Calculated properties

When a single Mo-for-Si substitution 3.0 Å under the mixed Co–Si termination of CoSi(100) is calculated with rev-vdW-DF2 (remark: this method missed its lab check on pure metals), the ΔE_seg (this site minus the equivalent site at 4.4 Å depth) is -0.05 eV.
When Zn substituting for W at the unstable stacking fault for 1/2[11-1] slip on (112) in cubic tungsten (Im-3m, no. 229) is calculated with RPBE on r2SCAN geometries (remark: not checked against measurements; the reference site may not be converged), the segregation energy at the site closest to the fault plane (negative = bound) is -0.824 eV.
When Sc replacing Pt at the coherent twin interface with (111) twin plane in cubic platinum (Fm-3m, no. 225) is calculated with PBEsol on r2SCAN geometries (remark: not checked against measurements), the segregation energy at the site closest to the fault plane (negative = bound) is -0.015 eV and the ΔE_seg (most favorable site near the fault, negative = segregation favored) is -0.087 eV.
When Ru substituting for Mo at the unstable stacking fault for 1/2[1-11] slip on (110) in cubic molybdenum (Im-3m, no. 229) is calculated with PBEsol on r2SCAN geometries (remark: not checked against measurements), the segregation energy at the site closest to the fault plane (negative = bound) is -0.526 eV.
We ran BEEF-vdW on rescaled rev-vdW-DF2 geometries on Mg-substituted IrSi(011) (Si-terminated, one Si → Mg, site depth 2.7 Å) (c > a > b cell setting) (remark: the same calculation in rev-vdW-DF2 missed its lab check on pure metals; reference state: a whole plane shifted sideways, so it may depend on the slab's size) and found that its ΔE_seg (this site minus the equivalent site at 4.5 Å depth) is -0.47 eV.
We ran PBEsol on r2SCAN geometries on phosphorus on the oxygen site at the (10-10) inversion domain boundary (IDB*) in hexagonal zinc(II) oxide (P63mc, no. 186) (in the q = -1 charge state) (remark: not checked against measurements) and found that its segregation energy at the site closest to the fault plane (negative = bound) is 0.075 eV and its ΔE_seg (most favorable site near the fault, negative = segregation favored) is -0.020 eV.
We ran RPBE on r2SCAN geometries on Ni substituting for Ru at the I1 intrinsic stacking fault on (0001) in hexagonal ruthenium metal (P63/mmc, no. 194) (remark: not checked against measurements; the reference site may not be converged) and found that its segregation energy at the site closest to the fault plane (negative = bound) is -0.147 eV.
We ran r²SCAN on Si on Rh's site at the intrinsic stacking fault on (111) in Rh (Fm-3m) (remark: not checked against measurements) and found that its segregation energy at the site closest to the fault plane (negative = bound) is -0.123 eV.